| Formula | Space group | Functional | Theoretical energy gap [eV] |
|---|---|---|---|
| TeS2 | R-3m | GW (G0W0 from HSE06) | 0.84 |